Simulation summary

* OH-terminated amorphous SiO2 (4.1 OH nm⁻²), reaction O-H* + WCl5 → O-WCl4* + HCl at a full inhibitor layer of bis(dimethylamino)dimethylsilane (bound by SiMe2(NMe2)2 + H* → SiC4H12N* + C2H7N; 2.1 per nm²), less one molecule per cell,, at a gas pressure of 10 Pa, in a 1.45 nm² simulation cell: transition-state theory on optB88-vdW//r²SCAN+rVV10 (remark: not checked against measurements; one patch of a glass that a learned potential made; the reference layer relaxed to a lower form; the slab has a lower form; with estimated vibrations) activation energy of the reaction from the adsorbed state, from the local Arrhenius slope at 400 °C 0.90 eV, common logarithm of the forward reaction rate coefficient (per second, from the adsorbed state) at 400 °C 6.5, log10(k_rev/s⁻¹) at 400 °C 9.1, decadic logarithm of the reaction probability per incident molecule at 400 °C -4.1
* a-Si3N4 with 4.3 NH2/nm² and 4.3 NH/nm², reaction [C2H2O2]H* + RuO4 → [C2H2O2]ORuO2(OH)* at a full inhibitor layer of acetic acid (bound by AcOH + NH2* → C2H3O2* + NH3; 4.3 per nm²), less one molecule per cell,, at a gas pressure of 10 Pa, in a 1.16 nm² simulation cell: transition-state theory on optB88-vdW//r²SCAN+rVV10 (remark: not checked against measurements; its edge-sharing tetrahedra may be unusually reactive; one patch of a glass that a learned potential made; the slab has a lower form; with estimated vibrations) activation energy of the reaction from the adsorbed state, from the local Arrhenius slope at 250 °C 1.26 eV, common logarithm of the forward reaction rate coefficient (per second, from the adsorbed state) at 250 °C -0.3, log10(k_rev/s⁻¹) at 250 °C -0.4, decadic logarithm of the reaction probability per incident molecule at 250 °C -9.7
* OH-terminated amorphous HfO2 (6.7 OH nm⁻²), reaction O-H* + HfCp2Me2 → O-Hf(C5H5)2Me* + CH4 (HfCp2Me2 = bis(cyclopentadienyl)dimethylhafnium) at a full inhibitor layer of (dimethylamino)trimethylsilane (bound by SiMe3(NMe2) + H* → SiC3H9* + C2H7N; 2.5 per nm²), at a gas pressure of 10 Pa, in a 1.19 nm² simulation cell: transition-state theory on rev-vdW-DF2//r²SCAN+rVV10 (remark: not checked against measurements; one patch of a glass that a learned potential made; with estimated vibrations) activation energy of the reaction from the adsorbed state, from the local Arrhenius slope at 250 °C 2.13 eV, common logarithm of the forward reaction rate coefficient (per second, from the adsorbed state) at 250 °C -9.3, log10(k_rev/s⁻¹) at 250 °C -11.0, Arrhenius desorption energy E_des of the gaseous product, T = 250 °C 0.03 eV, log10 of the desorption rate constant of the gaseous product in s⁻¹ at 250 °C 12.7, decadic logarithm of the reaction probability per incident molecule at 250 °C -21.9
* bare tungsten(110), reaction Hf(NMe2)4 → C8H23HfN4* + H* (by C-H scission; Hf(NMe2)4 = tetrakis(dimethylamido)hafnium) at a full inhibitor layer of 1,3-dimethylimidazol-2-ylidene (bound by IMe → C5H7N2* + ½ H2; 3.4 per nm²), at a gas pressure of 10 Pa, in a 1.48 nm² simulation cell: transition-state theory on rev-vdW-DF2//r²SCAN+rVV10 (remark: not checked against measurements; with estimated vibrations) activation energy of the reaction from the adsorbed state, from the local Arrhenius slope at 250 °C 1.49 eV, common logarithm of the forward reaction rate coefficient (per second, from the adsorbed state) at 250 °C -5.8, log10(k_rev/s⁻¹) at 250 °C 6.6, decadic logarithm of the reaction probability per incident molecule at 250 °C -20.3
* OH-terminated amorphous Al2O3 (7.2 OH nm⁻²), reaction [C4H10O3P]* + Mo(PhEt)2 → [C4H10O3P]Mo(PhEt)* + PhEt (Mo(PhEt)2 = bis(ethylbenzene)molybdenum) at a full inhibitor layer of butylphosphonic acid (bound by BuPO3H2 + OH* → PC4H10O3* + H2O; 5.4 per nm²), at a gas pressure of 10 Pa, in a 1.11 nm² simulation cell: transition-state theory on HSE06-D3(BJ)//r²SCAN+rVV10 (remark: not checked against measurements; crowded by its periodic images; from a constrained structure, not a true saddle; one patch of a glass that a learned potential made; the constraint may raise the top; the reference layer relaxed to a lower form; the slab has a lower form; with estimated vibrations) activation energy of the reaction from the adsorbed state, from the local Arrhenius slope at 250 °C 4.04 eV, common logarithm of the forward reaction rate coefficient (per second, from the adsorbed state) at 250 °C -26.7